compound  space group  method  remark  magnetization M [μ_B/atom]
cubic HfFe2Al  Fm-3m, No. 225  r2SCAN  doubtful: the run may have ended in a false, metastable or unconverged electronic or spin state  0.98
cubic SrVO3  -  SCAN  doubtful  0.20